Calculated properties

| Formula | Case | Functional | Remark | Result |
|---|---|---|---|---|
| gas-phase reaction HfI4 + Si(OOH)(OSiH3)3 → Hf(OOSi(OSiH3)3)I3 + HI | second reactant: a molecular model of a hydroperoxide; surface modeled: silica | ωB97X-D3(BJ) | the new group bends back onto the metal, which a surface may not allow | r_Hf–O (new bond in product 1) 2.03 Å; MBO(Hf–O) for the new bond in the first product 0.82; Hf Hirshfeld charge (first product) 0.48 e |
| gaseous Hf(OMe)3⁺ | singlet, cation of: trimethoxohafnium | ωB97X-D3(BJ) | - | distance from central Hf to ligand O 1.875 Å; O-Hf-O bond angle 113 degrees |
| second intermediate in the aqueous cleavage of the Hf-O bond of HfF3-OSi(OH)3 (a cluster model of a silicate of Hf) by HF2⁻ | 3 further explicit waters, etchant at 1 mol/L, a path on which the metal first binds the new group; at this point: with the bond whole and a new group other than water on the metal | B3LYP-D4/C-PCM | - | Hf–O_LG distance (LG: leaving group) 2.264 Å |
| the transition state in the aqueous cleavage of the Hf-O bond of Hf(OH)3-OHf(OH)3 (a cluster model of HfO2) by acid hydrolysis with H3O⁺ | 1 further explicit water, etchant at 1 mol/L, hydrolysis; at this point: Hf-O breaks | B3LYP-D4/C-PCM | - | Hf–O_LG distance (LG: leaving group) 3.063 Å; imaginary frequency (absolute value) 110 1/cm |